First-principles data

Within RPBE, the (100) surface of HfNi2Si2 [I4/mmm] (5.6 Å film) is found to have a density of states within about 0.2 eV of the Fermi level of 0.777 states/eV per atom.

A sheet of ZrSeTe [P3m1] (3 layers) was studied in PBE+SOC, where its density of states within about 0.2 eV of the Fermi level equals 0.267 states/eV per atom.

The (110) face of Sn4Pd [Ccce, #68] (5.6 Å thick layer) was studied in PBEsol, where its density of states within about 0.2 eV of the Fermi level equals 0.378 states/eV per atom.

Within BLYP, the (110) face of L10 iron palladium (3.8 Å thick layer) is found to have a density of states within about 0.2 eV of the Fermi level of 0.983 states/eV per atom, a spin polarisation near the Fermi level of -69.47 % and a largest spin moment on one atom of 3.129 μB.

Within revPBE, the (11-20) face of CoLuTeSe [P3m1, #156] (3.7 Å thick layer) is found to have a density of states within about 0.2 eV of the Fermi level of 1.079 states/eV per atom.

Within r2SCAN, a film, in (111) orientation, of Sn3Ce (around 8 angstroms thick, outermost cerium swapped out for lanthanum) is found to have a density of states within about 0.2 eV of the Fermi level of 0.732 states/eV per atom, a spin polarisation near the Fermi level of 49.33 % and a largest spin moment on one atom of 0.952 μB.

The (111) face of Co (cobalt) [Fm-3m, #225] (18.3 Å thick layer) was studied in LDA, where its density of states within about 0.2 eV of the Fermi level equals 1.152 states/eV per atom, its spin polarisation near the Fermi level equals -70.62 % and its largest spin moment on one atom equals 1.724 μB.

Within r2SCAN, the (0001) face of SnCu3 [P63/mmc, #194] (8.4 Å thick layer) is found to have a density of states within about 0.2 eV of the Fermi level of 0.269 states/eV per atom.

Within r2SCAN, ordered W0.5Mo0.5N [P3m1, #156] is found to have a density of states within about 0.2 eV of the Fermi level of 0.584 states/eV per atom.

tetragonal Ba122 [I4/mmm, #139] was studied in PBE (remark: doubtful), where its density of states within about 0.2 eV of the Fermi level equals 0.682 states/eV per atom.

The (100) face of ZrNiP2 [P4/nmm, #129] (7.2 Å thick layer) was studied in PBE, where its density of states within about 0.2 eV of the Fermi level equals 0.670 states/eV per atom.

Within PBEsol, the (010) face of Ni2Pd3PtSi3 [Amm2, #38] (21.1 Å thick layer) is found to have a density of states within about 0.2 eV of the Fermi level of 0.262 states/eV per atom.

ZrSnS2Se2 [Pm] was studied in PBE+D3(BJ), where its density of states within about 0.2 eV of the Fermi level equals 0.166 states/eV per atom.

The (110) face of GaNiRuTi [P4mm, #99] (6.5 Å thick layer) was studied in PBEsol, where its density of states within about 0.2 eV of the Fermi level equals 0.490 states/eV per atom.

The (110) face of rock-salt tantalum carbide (9.4 Å thick layer) was studied in r²SCAN+rVV10, where its density of states within about 0.2 eV of the Fermi level equals 0.340 states/eV per atom.

Cu3Bi2 [P-3m1] was studied in PBEsol+D3 (remark: doubtful), where its density of states within about 0.2 eV of the Fermi level equals 0.382 states/eV per atom.

The (010) face of WNb2CN2 [Amm2, #38] (4.4 Å thick layer) was studied in PBEsol, where its density of states within about 0.2 eV of the Fermi level equals 0.766 states/eV per atom.

A film, in (110) orientation, of Cd2LaCa (around 11 angstroms thick, outermost calcium swapped out for yttrium) was studied in PBE, where its density of states within about 0.2 eV of the Fermi level equals 0.998 states/eV per atom.

Within PBE, the (100) face of WAs2 (tungsten diarsenide) [C2/m, #12] (16.0 Å thick layer) is found to have a density of states within about 0.2 eV of the Fermi level of 0.590 states/eV per atom.

The (11-20) face of ZrHfCO [R3m, #160] (6.5 Å thick layer) was studied in PBEsol, where its density of states within about 0.2 eV of the Fermi level equals 0.556 states/eV per atom.

A two-dimensional (2D) nanosheet of SnTaS2Se2 [P2/m, #10] (1L nanosheet) was studied in WC, where its density of states within about 0.2 eV of the Fermi level equals 0.385 states/eV per atom.

The (10-10) surface of dhcp Pd [P63/mmc] (7.1 Å film) was studied in rSCAN, where its density of states within about 0.2 eV of the Fermi level equals 2.162 states/eV per atom.

The (10-10) face of PtPd3Te4 [P-3m1, #164] (3.6 Å thick layer) was studied in PBE (remark: doubtful), where its density of states within about 0.2 eV of the Fermi level equals 0.437 states/eV per atom.

A two-dimensional (2D) nanosheet of SnTiSe4 [C2/m, #12] (2 ML) was studied in vdW-DF-cx, where its density of states within about 0.2 eV of the Fermi level equals 0.223 states/eV per atom.